When cubic K2Ge2O3 (I213, No. 199) is calculated with the Wannier-Mott model (on r²SCAN's masses and permittivity) (remark: by the Wannier-Mott model), the theoretical exciton binding energy E_b accounted for in the optical band gap is 0.17 eV.